Computed values

hexagonal zirconium diboride (ZrB2) (P6/mmm), (11-20) facet, AlB2-type, stepped cut, slab 15.8 Å, a × b = 5.49 × 7.10 Å, one face, B 1.51 Å deeper than the outermost atom by r2SCAN => net Bader charge -1.21 e, nearest-neighbour B-B distance 1.767 angstrom
rhombohedral lithium niobate (LiNbO3) (R3c), (10-11) facet, LiNbO3 prototype, 16.9 Å slab, stepped termination, a = 5.50 Å, b = 9.11 Å, γ = 94°, on one of the two slab faces, O atom lying 1.07 Å below the outermost atom by r2SCAN (remark: may depend on the slab's thickness; the slab may have begun to change phase, so it may depend on the thickness) => net Bader charge -1.24 e, nearest O–Nb separation 1.899 angstrom
cubic lithium fluoride (LiF) (Fm-3m), (111) facet, Li atom 1.10 Å beneath the outermost atom on one side of a stepped slab, thickness 16.1 Å, in-plane cell 5.64 Å × 5.64 Å, cell angle 60° by r2SCAN (remark: a lower structure may be missing; may depend on the slab's thickness) => net Bader charge 0.91 e, nearest Li–F separation 1.82 angstrom
tetragonal titanium trialuminide (TiAl3) (I4/mmm), (101) facet, D022 structure, 17.4 Å slab, with a stepped cut in a cell of 5.06 × 7.40 Å at 73°, for the outermost Al atom by r2SCAN (remark: r2SCAN probably overstates the clean faces' magnetism) => net Bader charge -0.34 e, nearest-neighbour Al-Al distance 2.61 angstrom, on-site magnetic moment m 0.01 Bohr magnetons